DFT results

baddeleyite TiO₂ (001), t_film = 9.9 Å by DFT-PBEsol => EA 4.9 eV; vs observed: TiO2 (rutile, P42/mnm): electron affinity 4 eV
ZnO (space group P42/mnm), (100) surface, 5.6 Å film by WC => EA 3.9 eV; vs observed: ZnO (wurtzite, P63mc): electron affinity 4.35 eV
hexagonal La₂O₃ (0001), t_film = 12.1 Å by DFT-r2SCAN => EA 1.2 eV; vs observed: La2O3 (P-3m1): electron affinity 1.9 eV
Y4CdAs4S (space group R3m), (11-20) surface, 4.5 Å film by DFT (LDA) => EA 4.1 eV
HfPtS2Se2 (space group Pm), sheet, 1 layer by DFT-r2SCAN (remark: doubtful) => EA 5.2 eV
BN (space group P-6m2), sheet, 1 layer by DFT-HSE06 => EA 1.0 eV; vs observed: BN (cubic, F-43m): electron affinity -0.3 eV
rock-salt PbTe (001) (space group Fm3̄m), t_film = 16.4 Å by PBE+SOC => EA 4.4 eV; vs observed: PbTe (cubic, Fm-3m): electron affinity 4.6 eV (298 K)
tetragonal InGa₄As₅ (100) (space group I4̄), t_film = 18.2 Å by DFT (LDA) => EA 4.2 eV
monoclinic BiSbSeTe₂ (space group Pm), 2D form, thickness of 2 layers by PBE+D3(BJ) (remark: doubtful) => EA 4.4 eV
tetradymite-type Bi₂Se₂Te, 2D form, thickness of 3 layers by r2SCAN+D3(BJ) => EA 4.7 eV
m-ZrO₂ (001), t_film = 10.4 Å by RPBE => EA 3.0 eV; vs observed: ZrO2 (phase not stated): electron affinity 2.5 eV
2H-WSSe (space group P6₃mc), 2D form, thickness of 2 layers by DFT-PBE (remark: doubtful) => EA 3.2 eV